Relaxed structures from a DFT study of interstitial H near the interface of SiO2 on Ge(001)

They can include metastable forms and reference structures, such as a clean host or a free molecule. Learned potentials proposed many of the starting structures, and made any amorphous part.

A periodic cell (Ge96H5O71Si30, charge -1), relaxed in r2SCAN:
202
Lattice="11.3532 0 0 0 11.3532 0 -0.0758 -0.4005 28.642" pbc="T T T"
O 11.341 5.673 0.352
O 5.647 11.201 0.365
Ge 9.813 10.113 0.653
Ge 6.931 6.857 0.804
Ge 10.267 4.366 0.888
Ge 6.702 1.103 1.043
Ge 3.63 3.685 1.043
Ge 1.994 1.835 1.108
Ge 1.128 6.78 1.141
Ge 4.507 10.037 1.052
Ge 11.167 8.575 2.139
Ge 8.432 5.469 2.164
Ge 0.048 2.731 2.304
Ge 5.468 2.731 2.329
Ge 5.649 8.327 2.324
Ge 8.436 11.272 2.295
Ge 2.696 5.456 2.436
Ge 2.864 11.289 2.378
Ge 7.011 4.108 3.65
Ge 9.82 7.038 3.575
Ge 1.331 9.822 3.636
Ge 9.896 1.325 3.681
Ge 4.183 6.928 3.72
Ge 7.093 9.763 3.733
Ge 4.257 1.272 3.864
Ge 1.312 4.104 3.896
Ge 8.421 2.71 5.093
Ge 5.629 5.527 5.128
Ge 11.201 5.629 5.099
Ge 2.737 8.382 5.09
Ge 8.479 8.355 5.144
Ge 11.294 11.211 5.102
Ge 2.791 2.668 5.225
Ge 5.673 11.176 5.183
Ge 9.756 4.213 6.493
Ge 4.178 9.772 6.541
Ge 1.374 1.206 6.553
Ge 7.081 1.264 6.58
Ge 4.211 4.127 6.588
Ge 1.334 6.973 6.553
Ge 7.022 6.965 6.553
Ge 9.878 9.805 6.556
H 1.181 3.989 6.681
Ge 0.224 3.055 7.64
Ge 8.539 -0.083 8.013
Ge 5.64 2.7 7.981
Ge 2.791 5.574 7.989
Ge 8.404 5.562 7.997
Ge 5.621 8.393 7.95
Ge 11.299 8.402 7.988
Ge 2.773 11.177 7.984
Ge 10.04 1.475 9.224
Ge 7.05 9.822 9.348
Ge 4.194 1.272 9.385
Ge 7.043 4.114 9.429
Ge 4.221 6.987 9.383
Ge 9.87 6.964 9.407
Ge 1.345 9.816 9.437
Ge 1.404 4.171 9.468
Ge 8.509 2.655 10.749
Ge 5.623 -0.148 10.795
Ge 11.254 -0.033 10.751
Ge 2.787 2.68 10.84
Ge 5.614 5.549 10.81
Ge 2.806 8.398 10.797
Ge 8.435 8.41 10.803
Ge 11.295 5.552 10.851
Ge 7.066 1.273 12.181
Ge 4.227 4.101 12.225
Ge 9.875 4.071 12.217
Ge 1.39 7.005 12.208
Ge 7.014 6.983 12.236
Ge 4.2 9.807 12.25
Ge 9.841 9.902 12.171
Ge 1.346 1.271 12.264
Ge 11.307 8.519 13.506
Ge 5.674 2.657 13.61
Ge 2.805 5.536 13.596
Ge 8.453 5.515 13.569
Ge 2.756 -0.159 13.684
Ge 8.412 -0.112 13.693
Ge 11.293 2.688 13.709
Ge 5.581 8.383 13.702
Ge 9.93 7.003 14.804
Ge 4.195 1.286 15.038
Ge 7.092 4.073 15.016
Ge 1.337 4.217 15.065
Ge 4.144 6.955 15.111
Ge 1.354 9.766 15.127
Ge 6.985 9.797 15.145
Ge 9.849 1.271 15.164
Ge 0.378 6.186 16.201
Ge 3.05 3.018 16.298
Ge 5.492 5.308 16.343
Ge 8.706 8.469 16.272
Ge 8.805 3.063 16.442
Ge 2.237 7.852 16.362
Ge 5.537 -0.105 16.528
Ge 11.019 10.917 16.514
H 9.894 4.121 16.616
O 4.219 4.211 16.916
O 9.966 9.543 16.863
O 6.636 0.989 17.389
O 2.444 2.337 17.837
O 6.465 5.689 17.799
O 10.852 6.061 17.761
O 8.271 7.665 17.781
H 2.523 8.171 17.828
O 4.59 10.446 17.832
O 8.378 2.719 18.144
O 5.699 8.1 18.134
O 11.291 0.001 18.227
Si 6.936 7.091 18.461
Si 7.044 1.946 18.627
O 1.263 4.516 18.738
Si 5.161 9.396 18.93
O 5.875 2.988 18.992
Si 2.211 3.275 19.124
Si 0.138 5.589 19.162
O 8.939 10.6 19.335
Si 10.544 10.742 19.53
O 3.557 3.929 19.703
O 6.396 10.01 19.749
O 0.811 6.87 19.895
O 11.051 9.251 19.897
O 7.274 1.115 19.99
O 4.044 8.901 19.972
Si 5.076 3.745 20.148
O 10.385 4.901 20.104
O 7.259 7.028 20.071
Si 7.628 10.913 20.216
O 1.578 2.414 20.34
O 5.596 5.22 20.467
O 10.839 0.367 20.786
Si 0.489 8.187 20.778
O 9.544 2.628 21.221
Si 6.876 5.882 21.161
Si 9.569 4.243 21.323
O 8.063 4.798 21.282
O 1.852 8.884 21.316
Si 3.393 8.403 21.355
O 3.367 6.776 21.472
O 5.142 2.978 21.577
O 1.666 4.554 21.84
O 7.875 10.637 21.783
Si 10.437 1.452 21.904
Si 1.609 2.907 21.887
O 11.054 7.678 22.107
Si 2.666 5.695 22.466
O 0.361 2.174 22.58
O 4.181 9.078 22.598
O 2.889 2.43 22.734
O 10.304 4.615 22.724
O 6.472 6.38 22.661
Si 4.257 3.273 22.902
O 9.662 0.683 23.101
O 3.869 4.835 23.145
Si 8.177 0.064 23.166
O 7.164 1.304 23.379
O 1.769 6.583 23.482
O 4.851 0.144 23.551
Si 0.363 7.405 23.568
Si 4.339 10.01 23.914
O 8.325 5.358 24.145
Si 5.791 1.274 24.224
O 5.086 2.722 24.153
Si 9.91 5.152 24.192
Si 7.046 6.315 24.187
O 0.617 8.844 24.243
O 7.954 10.367 24.37
O 10.687 6.543 24.458
O 7.512 7.804 24.571
O 2.893 10.191 24.596
O 5.474 9.393 24.903
Si 7.074 9.247 25.136
Si 1.624 9.503 25.307
O 10.222 4.13 25.408
O 6.118 5.705 25.39
O 6.095 0.994 25.794
O 8.301 2.432 26.047
O 2.208 8.323 26.247
O 0.793 10.58 26.193
Si 9.202 3.675 26.587
H 9.637 7.973 26.628
O 7.48 9.303 26.709
Si 6.888 2.034 26.756
Si 6.529 4.961 26.799
O 6.016 3.417 26.854
O 8.162 4.9 26.928
Si 8.632 8.524 27.565
Si 2.437 8.35 27.844
Si 0.796 10.856 27.798
O 9.939 3.221 27.94
O 1.662 0.838 28.072
O 5.925 5.732 28.095
O 7.239 1.422 28.19
H 3.878 3.641 28.242
O 3.941 8.802 28.2
O 2.063 6.905 28.421
O 10.723 -0.329 28.532
O 8.036 7.387 28.521
O 1.449 9.503 28.466

A periodic cell (Ge96H5O71Si30, charge -1), relaxed in r2SCAN:
202
Lattice="11.3532 0 0 0 11.3532 0 -0.0758 -0.4005 28.642" pbc="T T T"
O 0.011 5.694 0.35
O 5.669 11.211 0.361
Ge 9.827 10.117 0.658
Ge 6.941 6.866 0.793
Ge 10.29 4.384 0.879
Ge 4.525 10.044 1.034
Ge 6.708 1.118 1.055
Ge 2.013 1.855 1.096
Ge 3.659 3.698 1.051
Ge 1.147 6.797 1.15
Ge 8.438 5.466 2.136
Ge 11.172 8.579 2.161
Ge 0.073 2.755 2.302
Ge 5.666 8.341 2.315
Ge 2.87 11.291 2.343
Ge 8.453 11.288 2.293
Ge 5.47 2.725 2.369
Ge 2.721 5.473 2.435
Ge 7.049 4.113 3.649
Ge 9.805 7.019 3.571
Ge 1.343 9.858 3.632
Ge 9.918 1.343 3.672
Ge 4.205 6.945 3.721
Ge 7.109 9.778 3.728
Ge 4.233 1.244 3.868
Ge 1.339 4.126 3.897
Ge 8.475 2.733 5.106
Ge 5.682 5.55 5.109
Ge 11.219 5.645 5.098
Ge 2.763 8.433 5.069
Ge 8.49 8.364 5.139
Ge 11.32 11.261 5.112
Ge 2.806 2.681 5.227
Ge 5.683 11.181 5.183
Ge 4.306 4.101 6.533
Ge 9.858 4.182 6.542
Ge 1.3 7.08 6.499
Ge 9.897 9.825 6.537
Ge 1.348 1.296 6.6
Ge 7.095 1.288 6.562
Ge 7.038 6.987 6.564
Ge 4.201 9.782 6.555
H 1.544 4.324 6.669
Ge 2.472 5.268 7.647
Ge 5.678 2.704 7.987
Ge 11.263 2.735 7.973
Ge 8.444 5.563 7.982
Ge 5.55 8.316 7.99
Ge 11.297 8.448 7.997
Ge 2.775 11.212 7.971
Ge 8.463 11.2 7.969
Ge 4.043 6.816 9.252
Ge 6.995 9.77 9.346
Ge 4.204 1.285 9.38
Ge 9.867 1.298 9.359
Ge 7.053 4.148 9.426
Ge 9.879 6.978 9.403
Ge 1.376 9.827 9.436
Ge 1.323 4.096 9.461
Ge 2.842 8.366 10.747
Ge 11.286 -0.071 10.801
Ge 2.791 2.689 10.834
Ge 8.472 2.693 10.797
Ge 5.576 5.583 10.759
Ge 11.301 5.562 10.846
Ge 8.422 8.4 10.8
Ge 5.61 11.196 10.791
Ge 7.046 1.259 12.189
Ge 4.24 4.115 12.206
Ge 9.89 4.089 12.229
Ge 1.403 7.023 12.188
Ge 6.993 6.971 12.22
Ge 4.182 9.794 12.236
Ge 9.825 9.885 12.182
Ge 1.358 1.291 12.275
Ge 11.303 8.507 13.504
Ge 5.658 2.657 13.606
Ge 2.809 5.544 13.579
Ge 8.439 5.517 13.566
Ge 2.753 -0.164 13.683
Ge 8.409 -0.111 13.699
Ge 11.297 2.698 13.718
Ge 5.577 8.385 13.689
Ge 9.926 6.996 14.804
Ge 4.189 1.284 15.04
Ge 7.083 4.07 15.011
Ge 1.348 4.228 15.06
Ge 4.143 6.96 15.102
Ge 1.347 9.766 15.122
Ge 6.978 9.793 15.14
Ge 9.849 1.277 15.164
Ge 0.381 6.19 16.198
Ge 3.054 3.024 16.297
Ge 5.489 5.312 16.337
Ge 8.704 8.469 16.265
Ge 8.799 3.069 16.437
Ge 2.238 7.855 16.358
Ge 5.537 -0.103 16.526
Ge 11.017 10.919 16.51
H 9.883 4.134 16.606
O 4.22 4.215 16.921
O 9.957 9.551 16.858
O 6.639 0.992 17.384
O 2.443 2.341 17.834
O 6.468 5.693 17.789
O 10.857 6.066 17.758
O 8.271 7.671 17.777
H 2.521 8.18 17.823
O 4.593 10.451 17.833
O 8.379 2.722 18.14
O 5.698 8.102 18.131
O 11.292 0.004 18.222
Si 6.937 7.095 18.455
Si 7.047 1.948 18.623
O 1.272 4.525 18.734
Si 5.165 9.399 18.929
O 5.878 2.988 18.989
Si 2.213 3.279 19.122
Si 0.146 5.595 19.159
O 8.945 10.601 19.34
Si 10.55 10.746 19.529
O 3.561 3.924 19.708
O 6.403 10.01 19.745
O 0.819 6.875 19.893
O 11.063 9.257 19.893
O 7.278 1.116 19.985
O 4.05 8.905 19.975
Si 5.082 3.745 20.148
O 10.393 4.906 20.099
O 7.262 7.032 20.064
Si 7.632 10.916 20.215
O 1.573 2.421 20.336
O 5.601 5.222 20.462
O 10.847 0.372 20.784
Si 0.498 8.192 20.776
O 9.551 2.633 21.214
Si 6.881 5.886 21.153
Si 9.575 4.248 21.316
O 8.069 4.803 21.275
O 1.859 8.887 21.318
Si 3.4 8.406 21.357
O 3.375 6.78 21.472
O 5.153 2.982 21.579
O 1.671 4.559 21.839
O 7.873 10.645 21.784
Si 10.442 1.458 21.9
Si 1.613 2.912 21.883
O 11.06 7.683 22.104
Si 2.672 5.699 22.466
O 0.366 2.179 22.579
O 4.19 9.08 22.601
O 2.895 2.432 22.725
O 10.311 4.621 22.716
O 6.479 6.389 22.652
Si 4.262 3.275 22.901
O 9.666 0.691 23.097
O 3.873 4.837 23.145
Si 8.18 0.073 23.166
O 7.168 1.313 23.385
O 1.775 6.588 23.481
O 4.86 0.146 23.56
Si 0.369 7.41 23.565
Si 4.348 10.01 23.919
O 8.332 5.364 24.134
Si 5.796 1.278 24.232
O 5.085 2.723 24.156
Si 9.916 5.156 24.183
Si 7.056 6.325 24.177
O 0.623 8.85 24.239
O 7.962 10.376 24.371
O 10.693 6.547 24.453
O 7.528 7.812 24.56
O 2.903 10.189 24.601
O 5.485 9.393 24.905
Si 7.087 9.251 25.134
Si 1.628 9.506 25.307
O 10.226 4.132 25.398
O 6.127 5.72 25.38
O 6.101 1.004 25.803
O 8.309 2.437 26.055
O 2.204 8.322 26.247
O 0.799 10.585 26.192
Si 9.211 3.683 26.583
H 9.66 7.983 26.626
O 7.496 9.303 26.706
Si 6.891 2.05 26.762
O 6.021 3.434 26.841
Si 6.538 4.976 26.788
O 8.171 4.909 26.919
Si 8.651 8.527 27.563
Si 2.453 8.362 27.841
Si 0.808 10.867 27.797
O 9.961 3.239 27.931
O 1.667 0.856 28.062
O 5.933 5.752 28.08
O 7.232 1.46 28.207
O 3.96 8.82 28.175
H 3.933 3.655 28.257
O 2.091 6.923 28.437
O 10.737 -0.325 28.536
O 8.06 7.383 28.514
O 1.468 9.518 28.465

A periodic cell (Ge96H5O71Si30, charge -1), relaxed in r2SCAN:
202
Lattice="11.3532 0 0 0 11.3532 0 -0.0758 -0.4005 28.642" pbc="T T T"
O 11.337 5.728 0.366
O 5.659 11.228 0.366
Ge 9.809 10.183 0.624
Ge 6.933 6.892 0.782
Ge 10.264 4.414 0.888
Ge 3.595 3.73 1.002
Ge 4.499 10.078 1.041
Ge 6.685 1.145 1.061
Ge 1.978 1.877 1.058
Ge 1.122 6.836 1.159
Ge 8.418 5.503 2.146
Ge 11.157 8.655 2.114
Ge 2.842 -0.017 2.35
Ge 0.041 2.757 2.28
Ge 5.415 2.775 2.314
Ge 5.643 8.36 2.298
Ge 8.435 11.314 2.285
Ge 2.69 5.489 2.43
Ge 9.797 7.113 3.52
Ge 6.974 4.151 3.608
Ge 1.322 9.882 3.637
Ge 9.896 1.369 3.67
Ge 4.181 6.966 3.703
Ge 7.079 9.807 3.711
Ge 4.205 1.317 3.864
Ge 1.292 4.131 3.879
Ge 8.371 2.751 5.01
Ge 11.199 5.728 5.004
Ge 5.629 5.568 5.11
Ge 2.735 8.419 5.06
Ge 8.465 8.393 5.126
Ge 11.295 11.276 5.12
Ge 5.657 11.216 5.158
Ge 2.758 2.721 5.256
Ge 9.588 4.441 6.262
Ge 7.075 1.312 6.545
Ge 1.326 7.002 6.519
Ge 7.014 7.005 6.542
Ge 4.196 9.782 6.528
Ge 9.895 9.816 6.535
Ge 1.409 1.219 6.618
Ge 4.228 4.156 6.577
H 10.63 3.493 7.172
Ge 5.593 8.384 7.939
Ge 5.629 2.702 7.975
Ge 2.767 5.563 7.952
Ge 8.386 5.615 7.975
Ge 11.301 8.41 7.982
Ge 2.812 11.165 7.981
Ge 8.481 11.226 7.96
Ge 0.173 2.512 8.201
Ge 9.89 1.239 9.432
Ge 4.21 1.265 9.394
Ge 7.051 4.12 9.395
Ge 4.205 6.96 9.381
Ge 9.883 6.965 9.398
Ge 1.365 9.807 9.424
Ge 7.034 9.791 9.36
Ge 1.458 4.128 9.475
Ge 11.292 -0.13 10.842
Ge 8.484 2.687 10.797
Ge 5.621 5.534 10.803
Ge 11.31 5.526 10.815
Ge 2.808 8.38 10.796
Ge 8.435 8.385 10.805
Ge 5.626 11.187 10.799
Ge 2.836 2.673 10.861
Ge 7.068 1.241 12.198
Ge 9.909 4.069 12.228
Ge 1.401 6.97 12.197
Ge 7.012 6.969 12.241
Ge 9.836 9.84 12.225
Ge 1.366 1.277 12.279
Ge 4.266 4.084 12.257
Ge 4.202 9.789 12.253
Ge -0.037 8.456 13.523
Ge 5.696 2.631 13.633
Ge 2.817 5.516 13.597
Ge 8.452 5.493 13.568
Ge 2.758 -0.18 13.691
Ge 8.414 -0.139 13.712
Ge 11.299 2.668 13.725
Ge 5.577 8.364 13.709
Ge 9.934 6.96 14.821
Ge 4.204 1.259 15.045
Ge 7.113 4.045 15.033
Ge 1.346 4.202 15.071
Ge 4.139 6.94 15.122
Ge 1.36 9.732 15.133
Ge 9.852 1.252 15.177
Ge 6.98 9.777 15.155
Ge 0.374 6.156 16.229
Ge 3.057 2.994 16.295
Ge 5.496 5.287 16.336
Ge 8.708 8.444 16.264
Ge 2.236 7.827 16.389
Ge 5.538 -0.125 16.545
Ge 8.822 3.041 16.47
Ge 11.022 10.889 16.513
H 9.919 4.092 16.646
O 4.231 4.182 16.911
O 9.962 9.521 16.863
O 6.641 0.975 17.396
O 2.45 2.317 17.835
O 6.459 5.673 17.797
O 10.842 6.035 17.785
O 8.276 7.638 17.771
H 2.525 8.164 17.852
O 4.594 10.44 17.859
O 5.71 8.092 18.129
O 11.286 -0.019 18.226
O 8.393 2.69 18.17
Si 6.939 7.075 18.455
Si 7.05 1.925 18.639
O 1.269 4.495 18.741
Si 5.167 9.376 18.94
O 5.887 2.975 18.999
Si 2.219 3.255 19.123
Si 0.144 5.564 19.178
O 8.937 10.577 19.346
Si 10.543 10.723 19.531
O 3.565 3.912 19.699
O 6.397 9.98 19.775
O 0.82 6.848 19.904
O 11.058 9.233 19.892
O 7.266 1.089 20.001
O 4.045 8.866 19.97
O 10.398 4.87 20.121
O 7.267 7.013 20.063
Si 5.082 3.732 20.151
Si 7.628 10.89 20.23
O 1.59 2.393 20.341
O 5.6 5.209 20.469
O 10.838 0.35 20.786
Si 0.493 8.17 20.777
O 9.538 2.607 21.237
Si 6.882 5.872 21.156
Si 9.57 4.222 21.335
O 8.067 4.786 21.285
O 1.854 8.867 21.319
Si 3.395 8.384 21.358
O 3.369 6.76 21.484
O 5.145 2.969 21.581
O 1.67 4.535 21.84
O 7.879 10.624 21.798
Si 10.44 1.432 21.909
Si 1.616 2.887 21.886
O 11.05 7.663 22.103
Si 2.664 5.678 22.473
O 0.367 2.156 22.578
O 4.19 9.073 22.589
O 2.894 2.413 22.738
O 10.307 4.599 22.732
O 6.479 6.383 22.651
Si 4.26 3.26 22.907
O 9.674 0.663 23.111
Si 8.184 0.055 23.177
O 3.866 4.82 23.155
O 7.177 1.301 23.393
O 1.76 6.564 23.485
O 4.869 0.136 23.56
Si 0.359 7.395 23.564
Si 4.346 10.001 23.907
O 8.322 5.349 24.14
Si 5.802 1.269 24.235
O 5.091 2.713 24.158
Si 9.908 5.148 24.193
Si 7.05 6.316 24.177
O 0.618 8.838 24.226
O 7.955 10.364 24.384
O 10.677 6.543 24.456
O 7.526 7.801 24.565
O 2.897 10.183 24.579
O 5.473 9.375 24.898
Si 7.073 9.238 25.136
Si 1.62 9.508 25.288
O 10.223 4.134 25.414
O 6.114 5.714 25.375
O 6.1 1.003 25.809
O 8.3 2.444 26.063
O 2.191 8.335 26.245
O 0.79 10.601 26.152
Si 9.2 3.691 26.593
H 9.653 8.02 26.621
O 7.462 9.294 26.712
Si 6.883 2.055 26.767
Si 6.526 4.981 26.787
O 6.01 3.438 26.85
O 8.158 4.917 26.922
Si 8.64 8.549 27.562
Si 2.424 8.391 27.84
Si 0.783 10.895 27.753
O 9.945 3.256 27.946
O 1.656 0.873 28.024
O 5.924 5.772 28.072
O 7.228 1.469 28.213
H 3.857 3.697 28.208
O 3.925 8.866 28.18
O 2.074 6.953 28.446
O 1.425 9.547 28.444
O 10.702 -0.269 28.464
O 8.076 7.396 28.521

A periodic cell (Ge96H5O71Si30, net moment 1 μB), relaxed in r2SCAN:
202
Lattice="11.3532 0 0 0 11.3532 0 -0.0758 -0.4005 28.642" pbc="T T T"
O 0.004 5.704 0.356
O 5.669 11.215 0.362
Ge 9.832 10.126 0.632
Ge 6.943 6.866 0.792
Ge 10.29 4.388 0.876
Ge 6.71 1.122 1.047
Ge 3.663 3.705 1.044
Ge 4.525 10.047 1.029
Ge 2.017 1.861 1.089
Ge 1.148 6.803 1.145
Ge 8.441 5.468 2.141
Ge 11.173 8.589 2.146
Ge 0.077 2.757 2.301
Ge 5.666 8.341 2.307
Ge 2.871 11.299 2.342
Ge 8.455 11.286 2.276
Ge 5.473 2.731 2.363
Ge 2.72 5.475 2.43
Ge 9.806 7.036 3.562
Ge 1.337 9.864 3.625
Ge 9.915 1.343 3.658
Ge 7.049 4.115 3.651
Ge 4.204 6.949 3.707
Ge 7.102 9.788 3.712
Ge 4.226 1.266 3.865
Ge 1.334 4.14 3.897
Ge 8.481 2.731 5.101
Ge 5.673 5.554 5.1
Ge 11.218 5.661 5.096
Ge 2.768 8.436 5.055
Ge 8.484 8.375 5.127
Ge 11.316 11.265 5.104
Ge 2.8 2.697 5.239
Ge 5.681 11.194 5.17
Ge 4.308 4.108 6.546
Ge 9.866 4.188 6.535
Ge 7.05 6.974 6.543
Ge 1.312 7.084 6.499
Ge 4.192 9.798 6.533
Ge 9.904 9.818 6.525
Ge 1.348 1.295 6.597
Ge 7.1 1.283 6.553
H 1.618 4.531 6.785
Ge 2.622 5.387 7.793
Ge 5.581 8.348 7.94
Ge 5.678 2.688 7.982
Ge 11.274 2.739 7.969
Ge 8.446 5.559 7.98
Ge 11.291 8.437 8
Ge 2.774 11.212 7.971
Ge 8.472 11.197 7.961
Ge 4.141 6.923 9.33
Ge 4.202 1.279 9.38
Ge 9.865 1.302 9.355
Ge 7.055 4.133 9.409
Ge 9.87 6.974 9.403
Ge 1.359 9.835 9.425
Ge 7.004 9.779 9.354
Ge 1.336 4.093 9.461
Ge 11.275 -0.07 10.802
Ge 2.783 2.67 10.838
Ge 8.465 2.687 10.798
Ge 5.584 5.535 10.78
Ge 11.291 5.556 10.838
Ge 2.797 8.383 10.775
Ge 8.419 8.397 10.803
Ge 5.607 11.197 10.792
Ge 7.044 1.252 12.193
Ge 4.219 4.094 12.221
Ge 9.892 4.076 12.225
Ge 1.387 6.999 12.2
Ge 6.988 6.971 12.221
Ge 4.192 9.791 12.24
Ge 9.819 9.881 12.185
Ge 1.35 1.278 12.282
Ge 11.296 8.5 13.508
Ge 5.655 2.646 13.614
Ge 2.802 5.534 13.592
Ge 8.436 5.507 13.561
Ge 2.748 -0.177 13.684
Ge 8.406 -0.117 13.705
Ge 11.292 2.689 13.723
Ge 5.572 8.376 13.7
Ge 9.916 6.99 14.803
Ge 4.182 1.271 15.041
Ge 7.083 4.063 15.009
Ge 1.339 4.219 15.068
Ge 4.136 6.951 15.111
Ge 1.341 9.755 15.125
Ge 6.974 9.791 15.144
Ge 9.844 1.271 15.169
Ge 0.369 6.183 16.204
Ge 3.044 3.01 16.302
Ge 5.489 5.304 16.338
Ge 8.697 8.462 16.268
Ge 8.797 3.066 16.443
Ge 2.229 7.847 16.364
Ge 5.534 -0.108 16.533
Ge 11.013 10.913 16.514
H 9.882 4.129 16.604
O 9.962 9.536 16.843
O 4.222 4.199 16.901
O 6.636 0.996 17.371
O 2.438 2.332 17.835
O 6.47 5.684 17.782
O 10.846 6.055 17.757
O 8.269 7.66 17.773
H 2.518 8.174 17.826
O 4.592 10.44 17.829
O 8.373 2.717 18.138
O 5.696 8.092 18.122
O 11.292 -0.003 18.219
Si 6.934 7.086 18.456
Si 7.038 1.944 18.623
O 1.262 4.514 18.724
Si 5.167 9.387 18.928
O 5.87 2.985 18.984
Si 2.208 3.275 19.124
Si 0.14 5.586 19.161
O 8.947 10.603 19.335
Si 10.551 10.742 19.532
O 3.558 3.93 19.689
O 6.41 9.998 19.733
O 0.814 6.87 19.885
O 11.06 9.25 19.887
O 7.267 1.107 19.979
O 4.051 8.895 19.97
Si 5.074 3.743 20.144
O 10.387 4.895 20.098
O 7.262 7.024 20.06
Si 7.632 10.909 20.213
O 1.578 2.417 20.341
O 5.599 5.219 20.453
O 10.853 0.369 20.782
Si 0.497 8.187 20.772
O 9.547 2.623 21.216
Si 6.878 5.878 21.151
Si 9.57 4.238 21.318
O 8.064 4.793 21.272
O 1.859 8.884 21.308
Si 3.399 8.402 21.356
O 3.372 6.777 21.473
O 5.14 2.981 21.573
O 1.671 4.556 21.838
O 7.87 10.64 21.782
Si 10.443 1.451 21.902
Si 1.612 2.909 21.889
O 11.06 7.679 22.1
Si 2.67 5.697 22.468
O 0.363 2.177 22.581
O 6.475 6.38 22.648
O 4.188 9.082 22.596
O 2.892 2.431 22.735
O 10.307 4.615 22.716
Si 4.26 3.274 22.903
O 9.669 0.678 23.095
O 3.872 4.836 23.147
Si 8.181 0.066 23.165
O 7.172 1.309 23.386
O 1.772 6.587 23.482
O 4.862 0.144 23.561
Si 0.365 7.408 23.563
Si 4.348 10.009 23.915
O 8.327 5.354 24.138
Si 5.798 1.278 24.229
O 5.092 2.724 24.152
Si 9.914 5.155 24.182
Si 7.054 6.319 24.172
O 0.617 8.848 24.239
O 10.685 6.548 24.449
O 7.96 10.372 24.372
O 7.528 7.807 24.551
O 2.902 10.188 24.598
O 5.482 9.387 24.903
Si 7.083 9.243 25.126
Si 1.626 9.506 25.301
O 10.229 4.138 25.403
O 6.126 5.721 25.381
O 6.101 1.008 25.804
O 8.307 2.445 26.058
O 2.201 8.324 26.247
O 0.801 10.586 26.192
Si 9.211 3.69 26.583
H 9.651 7.944 26.623
O 7.491 9.284 26.702
Si 6.889 2.056 26.758
O 6.019 3.441 26.85
Si 6.539 4.981 26.785
O 8.172 4.916 26.93
Si 8.651 8.515 27.551
Si 2.453 8.367 27.837
Si 0.816 10.873 27.791
O 9.959 3.241 27.936
O 1.678 0.861 28.06
O 5.938 5.765 28.078
O 7.233 1.468 28.207
O 3.961 8.824 28.175
H 3.942 3.666 28.253
O 2.097 6.929 28.441
O 10.75 -0.309 28.544
O 1.473 9.525 28.469
O 8.072 7.411 28.56
